Computed values

AuGaS₂ in R3̄m, No. 166 by r2SCAN → band gap pressure coefficient -20.3 meV/GPa, calculated band gap volume deformation potential 1.47 eV, bulk modulus 72.3 GPa